Simulation summary

BiFeO3 (No. 161) (treated as non-magnetic) was studied in AM05, where its theoretical E_gap equals 0.00 eV. Within PBE0, Li3SrGaTe4 (P-43m) is found to have a theoretical E_gap of 2.20 eV.